| compound | system | functional | remark | (0/-1) charge transition level above the a-Si3N4 VBM [eV] |
|---|---|---|---|---|
| W_Si close to the SiO2–Si3N4 interface | layer: amorphous SiO2, distance from interface 2: 1.2 Å, bonded atoms: 1 N + 3 O | HISS | one site in one model; a metastable level in HSE06; includes a wider rearrangement of the stack; the same calculation in HSE06 missed its lab check | 4.30 |